First-principles data

Formula & Case & Theory & Remark & Average net atomic charge (Bader) per Ge atom bonded to it before the recoil is applied [e] \\
\hline
initially clean asymmetric-dimer Ge(100)-p(2×2) with F added to a coverage of 7.8 × 10¹⁴ atoms/cm² & recoil ejection of F from the surface, PKA: outermost F with 1 F–Ge bond to the surface, direction: outward normal, cell: 1.28 nm², temperature: 0 K & DFT-r2SCAN & Bader's method divides the host's own bonds unreliably & 1.21 \\